Calculated properties

A15 V3Sb (Pm-3n), Bi substituting for Sb, 1 in 8 by PBEsol => substitutional energy 1.5 eV
SrMg5In2 (Immm, No. 71), (0 1 0) surface plane, 13.0 Å slab by optB86b-vdW (remark: doubtful: it includes the strain energy of another functional's geometry) => surface energy σ 0.7 J/m2
Zr4Mo4CN7 (Pm, No. 6), neutral Mo vacancy (VMo) (site 3 of 4), 32 atoms per supercell by PBEsol => electronic density of states near the Fermi level (within about 0.4 eV) 0.399 states/eV per atom
ordered Ga0.4Al0.6As (Cm, No. 8), neutral As vacancy (VAs) (site 3 of 5), 30 atoms per supercell by HSE06 (remark: doubtful: the run may have ended in a false, metastable or unconverged electronic or spin state) => computed maximum gap around the Fermi energy 1.087 eV, computed HOMO-LUMO energy gap ΔE_HL 0.000 eV, total spin moment m_s of the cell 0.252 μB, maximum atom-resolved spin moment 0.050 μB
RuIr2Co2 (R-3m, No. 166) by PBEsol => average volume per atom 13 Å3/atom
Sr3MgY3S8 (R-3m), Se substituting for S (6-fold site), 1 in 16 by HSE06 => electronic density of states near the Fermi level (within about 0.4 eV) 0.182 states/eV per atom
Sr2ZrTiO6 (C2/m), Rb substituting for Sr, 1 in 6 by r2SCAN+D3(BJ) => substitutional energy 5.2 eV
MnGe4Se5 (I4, No. 79), (1 0 0) surface plane, 8.7 Å slab by HSE06 => maximum atom-resolved spin moment 4.489 μB
Mg2NiAg (P4/mmm, No. 123), (1 1 0) surface plane, 6.5 Å slab by HSE06 (remark: doubtful: it includes the strain energy of another functional's geometry) => surface energy σ 1.0 J/m2
Y3PtAuAgIn3 (P3, No. 143), neutral In-on-Y antisite defect (InY), 27 atoms per supercell, pure elements as reference by r²SCAN => formation energy E_f 2.1 eV
ordered Mg0.5Zn0.5O (I4_1/amd, No. 141), (0 0 1) surface plane, 10.6 Å slab by PBEsol+D3(BJ) => ionization energy 4.5 eV
BiAs3 (R-3m, No. 166), (0001) surface plane, 7.3 Å slab by PBEsol => surface energy σ 0.2 J/m2